DFT results

When Tl2S3 (R-3m, no. 166) is calculated with r2SCAN+rVV10, the net magnetic moment is 0.00 μB per atom.

When the (331) surface of YAl2 (Fd-3m) is calculated with DFT (r2SCAN), the work function is 3.43 eV.

When Co2Si3 (P63cm) (no spin) is calculated with DFT (r2SCAN), the formation energy is -0.30 eV per atom.

We ran DFT (r2SCAN) on the (011) face of Ta2NbPd3 (Pmma, no. 51) and found that its surface energy is 2.33 J/m².

When Ti2ReIn (Fm-3m, no. 225) is calculated with DFT (r2SCAN), the density is 9.91 g/cm³, the energy above competing phases is 141 meV/atom, the cohesive energy is 5.10 eV/atom and the states at Fermi level is 0.33 per eV per atom.

We ran hybrid DFT (HSE06) on HfV2O6 (C2/m, no. 12) and found that its formation energy is -2.93 eV per atom.

We ran r2SCAN+rVV10 on the (112) surface of Sc2Pt9Sb (P4/mmm) and found that its surface energy is 2.05 J/m².

When Bi2Te2S (R-3m) is measured, the density is 7.332 g/cm³ (tetradymite, natural mineral). We ran r2SCAN+rVV10 on tetradymite (Bi2Te2S) (R-3m, no. 166) and found that its density is 7.34 g/cm³ and its cohesive energy is 2.98 eV/atom.

When the (101) face of Zr3NiAs2 (Pnma, no. 62) (spin-restricted) is calculated with DFT (r2SCAN), the surface energy is 1.73 J/m².

We ran DFT (r2SCAN) on the (310) face of Fe4Pt (I4/m, no. 87) and found that its adsorption energy of whole N2 in r2SCAN is -0.91 eV.

When the (31-2) surface of Th5C4F (C2/m) is calculated with DFT (r2SCAN), the work function is 2.16 eV.

When Ti8Sn (I4/mmm) is calculated with r2SCAN+rVV10, the density is 5.27 g/cm³, the energy above competing phases is 40 meV/atom, the cohesive energy is 4.88 eV/atom and the states at Fermi level is 1.02 per eV per atom.